{"formula": "BaPbI", "sg": "R-3m, No. 166", "xc": "r2SCAN+rVV10", "centre-to-centre layer separation in the crystal [Å]": 12.33, "shortest interatomic distance between layers [Å]": 4.28}